Computed values

the magnesium manganese germanide MgMn2Ge [Cmcm] was studied in r2SCAN, where its energy of formation equals -0.10 eV/atom.
Ho6PtAu [Amm2] was studied in r2SCAN, where its energy of formation equals -0.63 eV/atom.
Within PBE, the rubidium chromium chloride RbCrCl3 [C2/c] is found to have a density of 2.85 g/cm³, an energy above competing phases of 57 meV/atom and a cohesive energy of 3.26 eV/atom.
ZnGaSbTe [P1] was studied in r2SCAN+rVV10, where its energy of formation equals -0.33 eV/atom.
Within r2SCAN, Ca2VCo2Ge5 [Ibam] (no spin) is found to have a volume of 16.7 Å³/atom.
Ba2SiTeS3 [Pnma] was studied in HSEsol, where its net moment equals 0.00 μB/atom.
Within r2SCAN, the nickel titanium nitride NiTiN2 [R-3m] is found to have a largest atomic moment of 1.45 μB, a magnetisation of 0.00 T and a lead of parallel spins over the best other order of -38 meV per magnetic atom.
the hafnium gallium carbide Hf3GaC [Pm-3m] was studied in PBE, where its net moment equals 0.00 μB/atom.